Calculated properties

crystal	case	method	remark	result
densified amorphous SiO2 network	one CH4 molecule, saddle-point configuration at one amorphous cell's Si10O10 ring bottleneck, nearest atom 2.04 Å from the center in the gas-free matrix, minimum penetrant–matrix distance H–O 2.18 Å	r2SCAN+rVV10	the glass is a bond-switching model	13th highest harmonic frequency from the guest-only partial Hessian 250 cm-1; 14th highest harmonic frequency from the guest-only partial Hessian 250 cm-1
Al3O3N (amorphous)	one H2O molecule, solute at rest in its lowest-energy site in one amorphous cell, centred 2 Å from the nearest atom of the solute-free host, minimum solute–host separation r(H–O) = 1.42 Å	r2SCAN+rVV10	a learned potential made the glass; bonds of the glass change; for the intact gas, which may also react with the glass	harmonic wavenumber ν̃ of the highest-frequency guest mode in a rigid glass matrix 2710 cm-1; rigid-host harmonic frequency ω of guest mode 2 (in descending order of frequency) 2470 cm-1; 3rd largest harmonic wavenumber of the guest species with the host immobilized 1650 cm-1; 4th highest harmonic frequency from the guest-only partial Hessian 1240 cm-1; 5th highest harmonic frequency from the guest-only partial Hessian 1140 cm-1; 6th highest harmonic frequency from the guest-only partial Hessian 860 cm-1
H-containing amorphous SiOCN (11 at.% H, simulated as Si40O40N18C10H14)	one CH4 molecule, saddle point at one simulation cell's bottleneck, Si9N6O3 ring, centered 1.74 Å from the closest atom of the pristine glass, closest contact H···H = 1.84 Å	r2SCAN+rVV10	the glass is a bond-switching model	harmonic wavenumber ν̃ of the highest-frequency guest mode in a rigid glass matrix 3360 cm-1; rigid-host harmonic frequency ω of guest mode 2 (in descending order of frequency) 3210 cm-1; 3rd largest harmonic wavenumber of the guest species with the host immobilized 3150 cm-1; 4th highest harmonic frequency from the guest-only partial Hessian 3040 cm-1; 5th highest harmonic frequency from the guest-only partial Hessian 1570 cm-1; 6th highest harmonic frequency from the guest-only partial Hessian 1550 cm-1
hydrogenated amorphous silicon carbide (SiC:H) with 42% H (modelled as Si40C44H60)	one CH4 molecule, at one cell's bottleneck, centred 1.52 Å from the nearest atom of the undisturbed glass, closest contact H to H 1.77 Å, at the transition state	r2SCAN+rVV10	the glass is a bond-switching model; a lower path may be missing	harmonic wavenumber ν̃ of the highest-frequency guest mode in a rigid glass matrix 3240 cm-1; rigid-host harmonic frequency ω of guest mode 2 (in descending order of frequency) 3200 cm-1; 3rd largest harmonic wavenumber of the guest species with the host immobilized 3160 cm-1; 4th highest harmonic frequency from the guest-only partial Hessian 3050 cm-1; 5th highest harmonic frequency from the guest-only partial Hessian 1550 cm-1; 6th highest harmonic frequency from the guest-only partial Hessian 1540 cm-1
fluorinated silicate glass (SiOF) containing 7 at.% F (Si36F8O68 cell)	one Xe atom, TS, bottleneck of a single cell, ring of 11 Si + 11 O, center 1.55 Å from nearest unperturbed host atom, min. contact Xe–F 2.80 Å	r2SCAN+rVV10	the glass is a bond-switching model	harmonic wavenumber ν̃ of the highest-frequency guest mode in a rigid glass matrix 150 cm-1; rigid-host harmonic frequency ω of guest mode 2 (in descending order of frequency) 90 cm-1
Al2O3 (amorphous)	one H2 molecule, saddle-point configuration at one amorphous cell's Al5O5 ring bottleneck, nearest atom 1.77 Å from the center in the gas-free matrix, minimum penetrant–matrix distance H–O 1.76 Å	r2SCAN+rVV10	a learned potential made the glass	harmonic wavenumber ν̃ of the highest-frequency guest mode in a rigid glass matrix 4010 cm-1; rigid-host harmonic frequency ω of guest mode 2 (in descending order of frequency) 1390 cm-1; 3rd largest harmonic wavenumber of the guest species with the host immobilized 1210 cm-1; 4th highest harmonic frequency from the guest-only partial Hessian 900 cm-1; 5th highest harmonic frequency from the guest-only partial Hessian 540 cm-1
a-SiCN:H with 21 at.% H (modeled as Si46N32C26H28)	one H2O molecule, energetically preferred site in one glass model, centered 1.9 Å from the nearest atom of the unperturbed network, closest approach H–H at 1.59 Å, guest at rest	r2SCAN+rVV10	the glass is a bond-switching model; for the intact gas, which may also react with the glass	harmonic wavenumber ν̃ of the highest-frequency guest mode in a rigid glass matrix 3670 cm-1; rigid-host harmonic frequency ω of guest mode 2 (in descending order of frequency) 3580 cm-1; 3rd largest harmonic wavenumber of the guest species with the host immobilized 1610 cm-1; 4th highest harmonic frequency from the guest-only partial Hessian 550 cm-1; 5th highest harmonic frequency from the guest-only partial Hessian 460 cm-1; 6th highest harmonic frequency from the guest-only partial Hessian 330 cm-1
OSG network (SiCOH) of composition Si30C10O55H30 with a third as many CH3 groups as silicon atoms	one Kr atom, TS, bottleneck of a single cell, ring of 12 Si + 12 O, center 1.58 Å from nearest unperturbed host atom, min. contact Kr–H 2.65 Å	r2SCAN+rVV10	the glass is a bond-switching model	harmonic wavenumber ν̃ of the highest-frequency guest mode in a rigid glass matrix 120 cm-1; rigid-host harmonic frequency ω of guest mode 2 (in descending order of frequency) 80 cm-1